First-principles data

[ωB97M-V//ωB97X-D3(BJ)] gas-phase DEA reaction C2HF3 + e⁻ → C2F3 + H⁻, parent molecule: trifluoroethylene (remark: not checked against measurements): thermochemical threshold energy at 0 K = 4.28 eV
[CCSD(T)//ωB97X-D3(BJ)] the gas-phase dissociative ionization e⁻ + TeOCl → TeO + Cl⁺ + 2 e⁻ (remark: not checked against measurements): thermochemical threshold energy at 0 K = 15.42 eV
[r²SCAN-D4//ωB97X-D3(BJ)] gas-phase dissociative ionization e⁻ + GaMe(O2CH) → Ga(O2CH)⁺ + CH3 + 2 e⁻ (remark: not checked against measurements): thermochemical threshold energy at 0 K = 10.26 eV
[CCSD(T)//ωB97X-D3(BJ)] WFCl⁺ formation from gas-phase WF2Cl (e⁻ + WF2Cl → WFCl⁺ + F + 2e⁻) (remark: not checked against measurements): thermochemical threshold energy at 0 K = 13.73 eV
[ωB97M-V//ωB97X-D3(BJ)] gas-phase dissociative electron attachment e⁻ + tBuCHO → (CH3)2CCHO + CH3⁻, parent molecule: 2,2-dimethylpropanal (remark: not checked against measurements): thermochemical threshold energy at 0 K = 3.08 eV
[r²SCAN-D4//ωB97X-D3(BJ)] reaction BF(NH2)2(g) + e⁻ → B(NH2)2⁺(g) + F⁻(g) + e⁻ (remark: not checked against measurements): thermochemical threshold energy at 0 K = 9.69 eV
[r²SCAN-D4//ωB97X-D3(BJ)] SiHClBr⁺ formation from gas-phase SiHClBrI (e⁻ + SiHClBrI → SiHClBr⁺ + I + 2e⁻) (remark: not checked against measurements): thermochemical threshold energy at 0 K = 10.83 eV
[B2GP-PLYP-D3(BJ)//ωB97X-D3(BJ)] PBr2⁺ formation from gas-phase PHBr2 (e⁻ + PHBr2 → PBr2⁺ + H + 2e⁻) (remark: not checked against measurements): thermochemical threshold energy at 0 K = 11.34 eV
[r²SCAN-D4//ωB97X-D3(BJ)] the gas-phase dissociative ionization e⁻ + SnCl3(NMe2) → SnCl3 + NMe2⁺ + 2 e⁻ (remark: not checked against measurements; a ground state's spin is unsure; the ion is taken intact, though it has a lower isomer): thermochemical threshold energy at 0 K = 10.79 eV
[r²SCAN-D4//ωB97X-D3(BJ)] gas-phase ion-pair formation e⁻ + C6HF5 → C6HF4⁺ (SMILES Fc1[c]cc(F)c(F)c1F) + F⁻ + e⁻, parent molecule: pentafluorobenzene (remark: not checked against measurements): thermochemical threshold energy at 0 K = 11.14 eV
[ωB97M-V//ωB97X-D3(BJ)] gas-phase dissociative electron attachment e⁻ + SiH(NHtBu) → SiH + NHtBu⁻ (remark: not checked against measurements): thermochemical threshold energy at 0 K = 3.64 eV
[B2GP-PLYP-D3(BJ)//ωB97X-D3(BJ)] gas-phase ion-pair formation e⁻ + SiMe(OEt)3 → Si(OEt)3⁺ + CH3⁻ + e⁻ (remark: not checked against measurements): thermochemical threshold energy at 0 K = 9.81 eV